crystal  space group  method  remark  result
Ti$_6$Ru$_8$Sb$_3$  P3m1, no. 156  DFT (r2SCAN)  -  density 9.15 g/cm³; energy above competing phases 13 meV/atom; cohesive energy 5.75 eV/atom; states at Fermi level 0.37 per eV per atom
ordered Zr$_{0.5}$Ti$_{0.5}$Zn$_2$  F-43m, no. 216  DFT (r2SCAN)  -  density 7.07 g/cm³; energy above competing phases -5 meV/atom; cohesive energy 3.05 eV/atom; states at Fermi level 0.37 per eV per atom
Y$_2$MnIr$_2$  Immm, no. 71  DFT (r2SCAN)  -  volume 20.3 Å³ per atom
ThTe$_2$ (thorium ditelluride)  P-62m, no. 189  r2SCAN+rVV10  -  formation energy -1.43 eV per atom
RbCuC2  P4/mmm  DFT (r2SCAN)  -  density 2.89 g/cm³; cohesive energy 4.73 eV/atom
CaLa$_2$Co  Pnma, no. 62  DFT (r2SCAN)  the magnetic order is undecided  net magnetic moment 0.11 μB per atom
Na$_7$GdBe$_8$AlO$_4$(AsO$_4$)$_7$  C2, no. 5  DFT (r2SCAN)  the magnetic order is undecided  net magnetic moment 0.12 μB per atom
Ca$_2$ZnAl$_2$GeSi$_2$  P3m1, no. 156  DFT (r2SCAN)  -  formation energy -0.44 eV per atom